First-principles data

formula  space group  theory  result
intermetallic Co5Li  P4/mmm  r2SCAN  density ρ 7.409 g/cc; mean NN distance 2.462 Å; unit-cell edge length a 2.474 Å; c 11.04 Å; average Co-site bond length (12 nearest neighbors) 2.500 Å
ordered MgS0.5Se0.25Te0.25  Amm2  r2SCAN  density ρ 2.927 g/cc; mean NN distance 2.522 Å; unit-cell edge length a 4.203 Å; unit cell dimension b 8.411 Å; c 11.81 Å; average Mg-site bond length (4 nearest neighbors) 2.572 Å